Simulation summary

BiMnLi (space group P4/nmm); HSE06; effective mass of electrons 0.41 m0
C₆H₃Cl₂NO₂ (space group P2₁/m); r2SCAN+D4; effective mass of electrons 2.48 m0
ZrGeO₄ (zirconium germanate) (space group P4/nbm); rev-vdW-DF2; effective mass of electrons 1.04 m0
SnS₂ (tin disulfide) (space group Fd-3m), 2 GPa; LDA; effective mass of electrons 0.39 m0
C₂₂H₂₄S₂ (space group P-1), 1 GPa; r2SCAN+D3(BJ) (remark: doubtful); effective mass of electrons 3.07 m0
Ruddlesden-Popper strontium orthotitanate (space group I4/mmm), biaxially strained by +1.5% in the (001) plane, cell otherwise fixed; mBJ (remark: doubtful); effective mass of electrons 0.85 m0
ordered Cd₀.₇₅Zn₀.₂₅S (space group P-43m); PBEsol+D3; effective mass of electrons 0.12 m0
ordered Ba₀.₅Sr₀.₅PtO₃ (space group P3m1); LDA; effective mass of electrons 2.56 m0
Ba2PbTiO6 (space group Fm-3m); GLLB-SC; effective mass of electrons 0.43 m0
B₂SbAs (space group Cm), under uniaxial strain of +3% in the [100] direction, other dimensions fixed; GLLB-SC; effective mass of electrons 0.29 m0
C₄H₈N₁₀O₈ (space group P-1), 3 GPa; r2SCAN+D3(BJ) (remark: doubtful); effective mass of electrons 3.96 m0
LiAlSe₂ (lithium aluminum selenide) (space group I-42d); HSE06; effective mass of electrons 0.39 m0
wurtzite gallium arsenide (space group P6₃mc), +5.4% shear, axes [0001] and [1-100]; PBEsol+D3(BJ); effective mass of electrons 0.04 m0; vs observed: unstrained GaAs (cubic, F-43m): electron mass 0.067 m_e (300 K)
PbMgLa2O5 (space group Immm); rSCAN; effective mass of electrons 0.47 m0
AuCs₃Ge₄ (space group Pmmn), -1% [010] uniaxial strain; PBEsol; effective mass of electrons 0.90 m0
CdCuAgSiS₄ (space group I-4); AM05; effective mass of electrons 0.18 m0
3R-molybdenum disulfide, +4.5% shear, axes [1-100] and [0001]; HSE06+D3 (remark: doubtful); effective mass of electrons 0.60 m0; vs observed: MoS2 (P63/mmc): electron mass 0.85 m_e (approximate, electron-doped surface layer, density of order 1e13 cm-2, ARPES)
BaTeWO₆ (space group P3); WC; effective mass of electrons 2.49 m0
ScGaMgSe₂STe (space group P1), at the lattice parameters of MgGaAlSe₂STe; HSE06; effective mass of electrons 0.54 m0
anticotunnite lithium oxide, -0.75% [001] uniaxial strain; mBJ (remark: doubtful: the differences between the cells may be largely numerical noise or rounding); effective mass of electrons 0.84 m0
CH3N3O2S (space group P-1), +3% uniaxial strain along [001]; rVV10 (remark: doubtful); effective mass of electrons 5.03 m0
MgSn2S2Se (space group I4mm); r2SCAN (remark: doubtful); effective mass of electrons 0.15 m0
TiSiC₂ (space group P6₃mc), at the lattice parameters of HfSiC₂; WC; effective mass of electrons 0.80 m0
ordered Cd₀.₂Hg₀.₂Zn₀.₆Se (space group Imm2); PBEsol+D3; effective mass of electrons 0.06 m0